crystal	space group	functional	V_zz at the Zr nucleus [×10²¹ V/m²]	Zr-site field-gradient asymmetry parameter	magnitude of e²qQ/h at the Zr site [MHz]	highest Zr NQR frequency [MHz]	V_zz at the Ni nucleus [×10²¹ V/m²]	Ni-site field-gradient asymmetry parameter
Zr4NiRu	I422	DFT-r2SCAN	8.41	0.91	35.8	9.60	-1.29	0.00